Calculated properties

Ca3MoO5 (space group Cc, monoclinic)
functional: HSE06
enthalpy of formation: -2.64 eV per atom

CrTi2O6 (space group P-421m, tetragonal)
functional: r2SCAN+U
bulk modulus B0: 233 GPa

CuAl2SbO6 (space group P-1, triclinic), non-spin-polarized
functional: r2SCAN+rVV10
enthalpy of formation: -2.31 eV per atom

ZrMn2FeRh4Ga2 (space group C2/m, monoclinic)
functional: r2SCAN
bulk modulus B0: 171 GPa

LiNiN (space group Pmc21, orthorhombic)
functional: r2SCAN
maximum local moment m_max: 0.83 μ_B
volume magnetization μ0M: 0.00 T
ferromagnetic stabilization energy relative to the lowest competing magnetic order: -92.6 meV per magnetic atom

BeInAl2SiN5 (space group P1, triclinic), (301) surface plane
functional: r2SCAN
remark: may be polar
surface energy per unit area: 2.01 J/m²

Sb2TeS2 (space group R3m, rhombohedral)
functional: diffusion Monte Carlo on cohesion (with LDA's fixed nodes)
diffusion Monte Carlo cohesive energy: 2.93 eV per atom

RhAs4 (space group Ia-3d, cubic)
functional: r2SCAN+rVV10
enthalpy of formation: -0.07 eV per atom

Ni5O8 (space group R-3m, rhombohedral), (01-12) surface plane
functional: r2SCAN+U
remark: may be polar
surface energy per unit area: 1.28 J/m²

Fe11Ni9Si12 (space group Amm2, orthorhombic)
functional: r2SCAN
magnetization M: 0.00 μ_B/atom

Bi2Mg9Te6 (space group C2, monoclinic), (001) surface plane
functional: r2SCAN+rVV10
ionization energy: 5.19 eV

In3MoO6 (space group Ibca, orthorhombic)
functional: r2SCAN+U
shear modulus G: 66 GPa
modulus of elasticity: 175 GPa

Sr3As4O12Cl2 (space group P-3, trigonal)
functional: HSE06
computed band-gap energy: 5.26 eV

Y2FeNi9 (space group Immm)
functional: r2SCAN
magnetization M: 0.51 μ_B/atom

BiRuO3F2 (space group C2/c, monoclinic)
functional: r2SCAN
density: 6.73 g/cm^3
energy relative to competing phases: 207 meV/atom
cohesive energy per atom: 4.17 eV per atom

Cu4AlP2 (space group Cm)
functional: r2SCAN+rVV10
mean atomic volume: 15.0 Å³/atom